Calculated properties

Q: What does HSE06 give for C on O's site next to Si on Zr's site in monoclinic ZrO2 in P21/c (charge +1, spin 1/2, on the O site with 4 Zr at a mean 2.21 Å, about C1 symmetry, nucleus: O with 1 Si at 1.65 Å and 2 Zr at 2.13 to 2.20 Å, 2.68 Å from the atom with the most spin) (remark: this charge is never the stable one)?
A: The ¹⁷O principal hyperfine coupling constant (smallest in magnitude) is -2.40 MHz, the ¹⁷O A-tensor eigenvalue of intermediate magnitude is -2.80 MHz, the largest-magnitude principal value of the ¹⁷O hyperfine tensor is -7.27 MHz and the core contribution to the ¹⁷O Fermi contact term is 1.01 MHz.

Task: estimate the HSE06 result for the In_Hf defect in hafnium(IV) oxide in Pca2_1 (charge -2, spin 1/2, about C1 symmetry, nucleus: O with 3 Hf at 2.05 to 2.14 Å, 2.55 Å from the atom with the most spin) (remark: this charge is never the stable one; the electron may be partly the host's own).
Answer: ¹⁷O principal hyperfine coupling constant (smallest in magnitude) -63.2 MHz, ¹⁷O A-tensor eigenvalue of intermediate magnitude -63.4 MHz, largest-magnitude principal value of the ¹⁷O hyperfine tensor -75.0 MHz and core contribution to the ¹⁷O Fermi contact term 1.78 MHz

Task: estimate the HSE06 result for the (Y_Al–O_i) defect complex in α-aluminum(III) oxide (charge +1, spin 1/2, about C1 symmetry, nucleus: O with 4 Al at 1.86 to 2.03 Å, 2.33 Å from the atom with the most spin).
Answer: ¹⁷O principal hyperfine coupling constant (smallest in magnitude) -4.19 MHz, ¹⁷O A-tensor eigenvalue of intermediate magnitude -4.32 MHz, largest-magnitude principal value of the ¹⁷O hyperfine tensor -57.4 MHz and core contribution to the ¹⁷O Fermi contact term 14.6 MHz

Task: estimate the HSE06 result for the (Al_Zr–N_O) defect complex in ordered Hf0.5Zr0.5O2 in Pc (polar orthorhombic phase, Hf and Zr in alternate (001) planes, charge +3, spin 1/2, on the O site with 1 Hf and 2 Zr at a mean 2.11 Å, about C1 symmetry, nucleus: O with 1 Al at 1.90 Å, 1 Zr at 2.16 Å and 2 Hf at 2.22 to 2.27 Å, 2.59 Å from the atom with the most spin).
Answer: ¹⁷O principal hyperfine coupling constant (smallest in magnitude) 1.34 MHz, ¹⁷O A-tensor eigenvalue of intermediate magnitude 1.57 MHz, largest-magnitude principal value of the ¹⁷O hyperfine tensor -4.89 MHz and core contribution to the ¹⁷O Fermi contact term 1.40 MHz